DFT-PBEsol gives LaAgTe (P4/nmm) (under uniaxial strain of +0.75% in the [100] direction) a lowest optical-branch frequency at the BZ center (negative for an imaginary mode) of 33.41 cm^-1. MACE-MPA-0+D3(BJ) (machine-learned potential) gives ordered CsTa0.5Nb0.5O3 (Amm2) a lowest optical-branch frequency at the BZ center (negative for an imaginary mode) of 102.0 cm^-1. DFT (LDA) predicts that Pb3Sb2S4Te2 (R-3m) has a lowest optical-branch frequency at the BZ center (negative for an imaginary mode) of 25.88 cm^-1. DFT (LDA) gives ordered Bi2Te2Se0.5S0.5 (P2/m) a lowest optical-branch frequency at the BZ center (negative for an imaginary mode) of 41.13 cm^-1. DFT-r2SCAN predicts that Al3NPAs (Imm2) (-0.5% uniaxial strain along [010]) has a lowest optical-branch frequency at the BZ center (negative for an imaginary mode) of 112.5 cm^-1, an average lattice thermal conductivity at 300 K of 26.00 W/mK and an isotropic average of the lattice thermal conductivity tensor at 300 K in the absence of isotopic disorder of 26.00 W/mK. DFT-PBEsol gives CsS (P-6m2) a lowest optical-branch frequency at the BZ center (negative for an imaginary mode) of 54.41 cm^-1, an average lattice thermal conductivity at 300 K of 0.470 W/mK, a κ_lat ⊥ c at 300 K of 0.539 W/mK, a c-axis phonon thermal conductivity κph at T = 300 K of 0.334 W/mK and an isotropic average of the lattice thermal conductivity tensor at 300 K in the absence of isotopic disorder of 0.470 W/mK. DFT-r2SCAN predicts that Ca2PtGaO6 (R-3) has a lowest optical-branch frequency at the BZ center (negative for an imaginary mode) of 56.44 cm^-1. DFT-r2SCAN predicts that ordered AlP0.6As0.4 (R3m) has a lowest optical-branch frequency at the BZ center (negative for an imaginary mode) of 60.28 cm^-1, an average lattice thermal conductivity at 300 K of 55.14 W/mK, a κ_lat ⊥ c at 300 K of 65.83 W/mK and an isotropic average of the lattice thermal conductivity tensor at 300 K in the absence of isotopic disorder of 55.14 W/mK. DFT-r2SCAN predicts that Ca2CN2BrI (Cm) has a lowest optical-branch frequency at the BZ center (negative for an imaginary mode) of 59.70 cm^-1, an orientationally averaged electronic relative permittivity εr,∞ of 3.280 and an orientationally averaged refractive index in the long-wavelength limit of 1.811. DFT-PBEsol gives Ru4PtNi (Cmmm) (using the Fe4PtNi cell parameters) a lowest optical-branch frequency at the BZ center (negative for an imaginary mode) of 158.3 cm^-1. DFT-PBEsol predicts that In2Se5 (I4/m) has a lowest optical-branch frequency at the BZ center (negative for an imaginary mode) of 47.36 cm^-1, an orientationally averaged electronic relative permittivity εr,∞ of 11.40, an average linear CTE at 300 K of 10.12 ×10⁻⁶ K⁻¹, a CTE perpendicular to c at 300 K of 10.09 ×10⁻⁶ K⁻¹, a linear thermal expansion coefficient parallel to the c axis at 300 K of 10.19 ×10⁻⁶ K⁻¹ and an average Grüneisen parameter at 300 K of 0.455. PET-OMat-S (machine-learned potential) gives MoPt (P4/mmm) a lowest optical-branch frequency at the BZ center (negative for an imaginary mode) of 125.5 cm^-1. DFT-r2SCAN predicts that Al3NAs2 (I-4m2) (+3% biaxial strain in the (001) plane) has a lowest optical-branch frequency at the BZ center (negative for an imaginary mode) of 97.92 cm^-1, an average lattice thermal conductivity at 300 K of 16.13 W/mK, a κ_lat ⊥ c at 300 K of 18.39 W/mK and an isotropic average of the lattice thermal conductivity tensor at 300 K in the absence of isotopic disorder of 16.13 W/mK. DFT-PBEsol gives Ca2CrN2 (C2/m) a lowest optical-branch frequency at the BZ center (negative for an imaginary mode) of 147.1 cm^-1. DFT-PBEsol gives ordered Mg0.5Hg0.5Se0.75Te0.25 (R3m) (using the Cd2Hg2Se3Te cell parameters) a lowest optical-branch frequency at the BZ center (negative for an imaginary mode) of 19.44 cm^-1. DFT-r2SCAN gives hexagonal Al4SiC4 (biaxially strained by -0.75% in the (0001) plane) a lowest optical-branch frequency at the BZ center (negative for an imaginary mode) of 84.46 cm^-1. HSE12 gives Ta2Co3Cu (R-3m) a lowest optical-branch frequency at the BZ center (negative for an imaginary mode) of 60.96 cm^-1. PET-OMAD-S (machine-learned potential) gives W3Te (Pm-3n) a lowest optical-branch frequency at the BZ center (negative for an imaginary mode) of 28.34 cm^-1. DFT-r2SCAN predicts that CdHg5Se2Te4 (Cm) (at 2 GPa) has a lowest optical-branch frequency at the BZ center (negative for an imaginary mode) of 12.84 cm^-1. DFT-PBEsol predicts that CdSiP2 (I-42d) (+3.6% uniaxial strain along [110], other dimensions held) has a lowest optical-branch frequency at the BZ center (negative for an imaginary mode) of 65.54 cm^-1. PET-MAD-S 1.6 (machine-learned potential) predicts that CdPbF6 (R-3) (biaxially strained by +3% in the (0001) plane) has a lowest optical-branch frequency at the BZ center (negative for an imaginary mode) of 90.70 cm^-1. DFT-PBEsol predicts that Hf2Ta3MoC6 (P-3m1) has a lowest optical-branch frequency at the BZ center (negative for an imaginary mode) of 80.44 cm^-1. rev-vdW-DF2 gives Ba2AsPS6 (R3) a lowest optical-branch frequency at the BZ center (negative for an imaginary mode) of -63.94 cm^-1. GFN1-xTB (tight binding) gives spinel ZnGa2O4 (under uniaxial strain of -1.5% in the [110] direction) a lowest optical-branch frequency at the BZ center (negative for an imaginary mode) of 63.80 cm^-1.